With DFT-PBEsol, we obtain for a two-dimensional structure of Mo2S3Se (-1.2% biaxial strain in its plane) (remark: doubtful) an electron affinity χ of 4.17 eV.
With rigid-ion Morse (force field), we obtain for GeSi3O8 in Pmmm (-0.5% uniaxial strain along [001]) a mean atomic volume of 8.6 A^3/atom.
Calculations on Si8C7Ge in Pm (+2% biaxial strain in the (100) plane) with DFT-PBEsol yield a density of states N(E) averaged over approximately E_F ± 0.4 eV of 0.080 states/eV per atom and a ⟨σ_∥⟩ (tension positive) of 7.397 GPa.
With PET-OMat-S (machine-learned potential), we obtain for Al2In3As2Sb3 in R3m (+2% biaxial strain in the (0001) plane) a mean atomic volume of 32.0 A^3/atom.
Calculations on NbSi5C6 in P3m1 (on the lattice of GeSi5C6) with r2SCAN+rVV10 yield a density of states N(E) averaged over approximately E_F ± 0.4 eV of 0.174 states/eV per atom.
With DFT-PBEsol, we obtain for Pb3GeSn2 in Imm2 a D_calc of 7.207 g/cc, a mean nearest-neighbour distance of 2.814 angstrom, a lattice parameter a of 4.595 angstrom, a lattice parameter b of 4.659 angstrom, a unit-cell parameter c of 20.05 angstrom and a ⟨d⟩ from the Pb site to its 4 NNs of 2.897 angstrom.
With PET-OMAD-S (machine-learned potential), we obtain for VW3 in Cmmm (+0.8% biaxial strain in the (010) plane) a lowest zone-center optical phonon frequency (negative if imaginary) of 90.55 1/cm.
Calculations on the gallium aluminum oxide Ga3AlO6 in Cm (-0.75% uniaxial strain along [001]) with DFT-PBE yield an E_strain of 0.460 meV/atom and an applied uniaxial stress (σ > 0 for tension) of -1.728 GPa.
With rigid-ion Morse (force field), we obtain for SiGe3O8 in Immm (-3% biaxial strain in the (001) plane) an E_strain of 37.15 meV/atom and a ⟨σ_∥⟩ (tension positive) of -22.93 GPa.
Calculations on Mo2Si3C5 in P3m1 with DFT-PBE yield a density of states N(E) averaged over approximately E_F ± 0.2 eV of 0.337 states/eV per atom.
Calculations on a two-dimensional structure of CrSiTe3 (+3% biaxial strain in its plane) with DFT (LDA) yield a net magnetization of 0.60 Bohr magnetons per atom.
Calculations on a two-dimensional structure of In2SeS (+1.2% biaxial strain in its plane) with DFT (r2SCAN) yield an E_strain of 2.274 meV/atom and an average in-plane stress (tensile positive) of 0.913 N/m.